Compound; Symmetry; Method; Formation energy [eV/atom]
VLuSe₄; No. 141; PBEsol; -0.90